| crystal | space group | case | functional | lattice constant a [Å] | b-axis length [Å] | unit-cell edge length c [Å] | average distance from the impurity site to the 4 nearest atoms [Å] | relative change in volume per atom [%] |
|---|---|---|---|---|---|---|---|---|
| In2GaAl2P5 | Cm | Sb substituting for P (site 3 of 5), 1 in 15 | r2SCAN | 6.958 | 4.018 | 16.58 | 2.613 | 2.333 |